Computed values

Compound & Symmetry & Method & Remark & ΔE$_{mix}$ vs. Pm$\bar{3}$m Ni$_3$In and Pm$\bar{3}$m Co$_3$In [meV atom⁻¹] \\
\hline
CoNi5In2 & I4/mmm & DFT (r2SCAN) & doubtful: it includes the strain energy of another functional's geometry & 9.849 \\